Computed values

According to HSE06, a neutral iridium monovacancy (V_Ir) (next to 10 Ir and 2 Zr) in ZrIr7 in #225 (32-atom cell, Ir-rich) (remark: doubtful: it includes the strain energy of another functional's geometry) has an E_form of 2.54 eV. At the HSE06+D3(BJ) level, a 2D sheet of 1T-TaTe2 in #164 (2 layers) shows a density of states within about 0.2 eV of the Fermi energy of 0.492 states/eV per atom. According to vdW-DF-cx, a (0001)-oriented film of TaNi3 (about 13 Å thick, with Cu for the outermost Ni) has a density of states within about 0.2 eV of the Fermi energy of 0.984 states/eV per atom. At the EV93 level, the (100) surface of Rh4Co in C2/m (11.4 Å film) shows a density of states within about 0.2 eV of the Fermi energy of 1.531 states/eV per atom, a spin polarization near E_F of -8.67 % and a highest spin magnetic moment among all atomic sites of 1.964 μB.